| formula | space group | system | method | result | observed |
|---|---|---|---|---|---|
| Al2Pt4CoMn | No. 166 | external pressure of 5 GPa | DFT (PBEsol) | a-axis length 4.255 Å; c 20.87 Å; mass per unit volume 14.44 g cm⁻³; mean nearest-neighbor separation 2.583 Å; shortest Mn–neighbor distance in the first coordination shell 2.610 Å; largest Mn–ligand distance in the first coordination shell 2.611 Å | - |
| ScB2N3 | No. 8 | biaxially strained by +0.5% in the (001) plane | DFT (PBE) | largest Sc–ligand distance in the first coordination shell 2.117 Å; strain perpendicular to the (001) plane -0.233 % | - |
| GaMn3N | No. 221 | - | r2SCAN meta-GGA | electronic density of states near the Fermi level (within about 0.2 eV) 0.594 states/eV per atom; spin polarisation in the vicinity of the Fermi level -44.12 %; maximum local spin moment 2.989 μ_B | ordered moment 2.34 μB (cubic, for Mn, 4.2 K) |
| BiSb3Se3Te3 | No. 160 | external pressure of 3 GPa | r²SCAN+D3(BJ) | atomic volume 28 Å³/atom | - |
| Sr2NbZrO6 | P4/mmm | - | DFT (PBEsol) | atomic volume 14 Å³/atom | - |
| β-Si3N4 | No. 176 | +3% biaxial (11-20) strain at constant perpendicular cell length | DFT (PBEsol) | average electron effective mass 0.50 m_e | Si3N4 (amorphous): electron mass 0.5 m_e (film, approximate value) |
| Co4CaO8 | No. 166 | uniaxially strained by +1% along [0001] | DFT (PBE) | magnetization M 0.1 μB/atom | - |
| AlFe6PN2 | No. 121 | - | DFT (PBE) | electronic density of states near the Fermi level (within about 0.2 eV) 0.648 states/eV per atom; spin polarisation in the vicinity of the Fermi level 12.38 %; maximum local spin moment 1.711 μ_B | - |